Computed values

We ran r2SCAN ΔSCF on a pair made of interstitial H and a C atom occupying a N lattice site in BN [F-43m] (charge 0, atom: B with 1 C at 1.56 Å and 3 N at 1.56 to 1.57 Å, 1.6 Å from the defect) (remark: such values missed their lab check, which had only other elements) and found that its B 1s core-level shift (CLS) referenced to the ideal bulk crystal is -0.92 eV, its initial-state B 1s binding-energy shift with respect to the pristine crystal is -0.85 eV and its final-state relaxation contribution to the B 1s BE shift from the perfect-lattice value is -0.07 eV.